r2SCAN+rVV10 run on H/GaN(000-1), reaction GaH(g) + H* → GaH2* (insertion in a surface bond) at a surface N atom, θ_H = 0.75 ML, cell area 1.05 nm² (remark: not checked against measurements) finished: adsorption energy before reaction, E(adsorbed) − E(separated) = -1.58 eV, reaction energy ΔE, separated reactants → product = -1.79 eV
rev-vdW-DF2//r2SCAN+rVV10 run on Si(111) with a full layer of H, one on each top Si atom, etch step (*Si)GeH3 + HF(g) → *SiH + GeH3F(g) (HF breaking the last Ge-Si back bond), 1.15 nm² slab cell (remark: not checked against measurements) finished: E_ads of the reactant prior to reaction (more negative = stronger binding) = -0.15 eV, E_rxn, isolated reactants to isolated products = 0.00 eV, ΔE from separated reactants to adsorbed products, prior to desorption = -0.12 eV, desorption energy of the product molecule = 0.12 eV
HSE06-D3(BJ)//r2SCAN+rVV10 run on bare GaAs film surface, (110) orientation, reaction SiMe3(NMe2) → SiMe3* + NMe2* (dissociative adsorption), in-plane supercell area 1.35 nm² (remark: not checked against measurements) finished: adsorption energy before reaction, E(adsorbed) − E(separated) = -1.19 eV, reaction energy ΔE, separated reactants → product = -0.89 eV
r2SCAN+rVV10 run on (110)-oriented germanium in which every top surface atom carries one H atom, etch step (*Ge)(*GeH)2GeF + H2O(g) → (*Ge)(*GeH)GeF(OH) + *GeH2 (H2O breaking the Ge-Ge chain bond), A_cell = 1.36 nm² (remark: not checked against measurements) finished: E_ads = E(surface + reactant) − E(surface) − E(reactant) = -0.32 eV, ΔE (separated reactants → product) = 0.67 eV
HSE06-D3(BJ)//r2SCAN+rVV10 with a ωB97M-V cluster correction run on (10-10) face of β-Si3N4 bearing 4.5 NH2 and 4.5 NH per 100 Å², reaction NH2* + aniline → NHPh* + NH3 (surface group's replacement), A_cell = 1.32 nm² (remark: not checked against measurements) finished: E(pre-reaction complex) − E(surface) − E(gas-phase reactant) = -0.94 eV, E(separated products) − E(separated reactants) = -0.13 eV, reaction energy ΔEr before product desorption, referenced to the separated reactants = -0.49 eV, desorption energy of the gaseous byproduct = 0.36 eV
r2SCAN+rVV10 run on amorphous HfO2 with 6.7 OH per nm², reaction O-H* + AlEt3 → O-AlEt2* + C2H6 (first ligand exchange), 1.19 nm² cell (remark: not checked against measurements; one patch of a glass that a learned potential made) finished: adsorption energy before reaction, E(adsorbed) − E(separated) = -2.01 eV, energy of reaction between isolated reactants and isolated products = -3.32 eV, energy change from the separated reactants to the separated products, at the energetically preferred site found = -3.54 eV, energy of the adsorbed products relative to the separated reactants, before desorption = -3.63 eV, desorption energy E_des (gaseous product) = 0.32 eV
RPBE//r2SCAN+rVV10 run on SiO2 (amorphous, OH surface density 4.1/nm²), etch step (*O)Si(OH)3 + HCOOH(g) → *OH + Si(OCHO)(OH)3(g) (HCOOH breaking the last Si-O back bond; once the site has reacted with 2 H2O), reacting Si initially has O nearest neighbors at 1.61, 1.61, 1.63 and 1.65 Å and loses its bond to the one at 1.63 Å, 1.45 nm² cell (remark: not checked against measurements; one patch of a glass that a learned potential made; one site of one small amorphous model; the surface is metastable, as it has a lower form) finished: E_ads = E(surface + reactant) − E(surface) − E(reactant) = -0.18 eV, E(separated products) − E(separated reactants) = 0.12 eV, reaction energy before product desorption (relative to isolated reactants) = -0.03 eV, desorption energy E_des of the volatile product = 0.14 eV
rev-vdW-DF2//r2SCAN+rVV10 run on Cu(111) clean surface, reaction MoCl5 → MoCl4* + Cl* (dissociative adsorption), in-plane supercell area 0.88 nm² (remark: not checked against measurements) finished: adsorption energy before reaction, E(adsorbed) − E(separated) = -2.62 eV, reaction energy ΔE, separated reactants → product = -2.80 eV, product energy referenced to the separated reactants, at the energetically preferred site found = -2.87 eV
rev-vdW-DF2//r2SCAN+rVV10 run on amorphous AlF3, ligand transfer F* + Al(CH3)3 → CH3* + AlF(CH3)2, which hands CH3 to a top Al atom (originally bonded to 5 F), 1.39 nm² cell (remark: not checked against measurements; one site of one small amorphous model) finished: E_ads of the reactant prior to reaction (more negative = stronger binding) = -0.94 eV, E_rxn, isolated reactants to isolated products = -0.29 eV, ΔE from separated reactants to adsorbed products, prior to desorption = -1.37 eV, desorption energy of the product molecule = 1.08 eV
r2SCAN+rVV10 run on clean Si(001)-(2×1), reaction PH3(g) → PH2* + H* (dissociative adsorption; PH2 goes to the Si atom and H to the Ge atom) at the two atoms of one dimer (bare Si and bare Ge), in-plane supercell area 2.36 nm² (remark: not checked against measurements) finished: adsorption energy before reaction, E(adsorbed) − E(separated) = -1.36 eV, reaction energy ΔE, separated reactants → product = -1.95 eV
r2SCAN+rVV10 run on HfF4(100), ligand transfer F* + AlCl(CH3)2 → CH3* + AlFCl(CH3), which hands CH3 to a top Hf atom (originally bonded to 6 F), 1.52 nm² cell (remark: not checked against measurements) finished: E_ads of the reactant prior to reaction (more negative = stronger binding) = -1.85 eV, E_rxn, isolated reactants to isolated products = 0.34 eV, ΔE from separated reactants to adsorbed products, prior to desorption = -1.58 eV, desorption energy of the product molecule = 1.92 eV
r2SCAN+rVV10 run on diamond(111), with one H on each top C atom, reaction C-H* + SiMe3(NMe2) → C-SiMe3* + HNMe2 (ligand exchange on a hydrogen-ended surface), in-plane supercell area 0.88 nm² (remark: not checked against measurements) finished: adsorption energy before reaction, E(adsorbed) − E(separated) = -0.49 eV, energy of reaction between isolated reactants and isolated products = 1.47 eV, energy of the adsorbed products relative to the separated reactants, before desorption = 1.10 eV, desorption energy E_des (gaseous product) = 0.37 eV
rev-vdW-DF2//r2SCAN+rVV10 run on amorphous InGaZnO4 with 6.9×10¹⁴ OH/cm², reaction O-AlMe(OiPr)* + H2O → O-Al(OH)(OiPr)* + CH4 (co-reactant's ligand exchange; following O-H* + AlMe2(OiPr) → O-AlMe(OiPr)* + CH4; the grafted Al is bonded to two O of the surface), in-plane supercell area 1.16 nm² (remark: not checked against measurements; one patch of a glass that a learned potential made) finished: adsorption energy before reaction, E(adsorbed) − E(separated) = -0.81 eV, energy of reaction between isolated reactants and isolated products = -1.37 eV, energy of the adsorbed products relative to the separated reactants, before desorption = -1.49 eV, desorption energy E_des (gaseous product) = 0.12 eV
rev-vdW-DF2//r2SCAN+rVV10 run on otherwise H-terminated 4H-SiC(0001) with bilayer steps, reaction PH3(g) → PH2* + H* (dissociative adsorption) at two neighbouring atoms of a step's edge (bare C and bare C), in-plane supercell area 2.62 nm² (remark: not checked against measurements) finished: adsorption energy before reaction, E(adsorbed) − E(separated) = -1.56 eV, reaction energy ΔE, separated reactants → product = -3.55 eV
r2SCAN+rVV10 run on 0.25 ML O(hcp)/Ru(0001) in the (2×2) phase, reaction Pt(MeCp)Me3 → Pt(MeCp)Me2* + Me* (dissociative adsorption), in-plane supercell area 1.01 nm² (remark: not checked against measurements) finished: adsorption energy before reaction, E(adsorbed) − E(separated) = -1.28 eV, reaction energy ΔE, separated reactants → product = -1.25 eV, product energy referenced to the separated reactants, at the energetically preferred site found = -2.13 eV
RPBE//r2SCAN+rVV10 run on clean InP(110), reaction Ga(CH3)3(g) → Ga(CH3)2* + CH3* (dissociative adsorption; Ga(CH3)2 goes to the P atom and CH3 to the In atom) at two bonded surface atoms (bare In and bare P), 1.47 nm² cell (remark: not checked against measurements) finished: E(pre-reaction complex) − E(surface) − E(gas-phase reactant) = 0.00 eV, product energy relative to the isolated reactants = -0.26 eV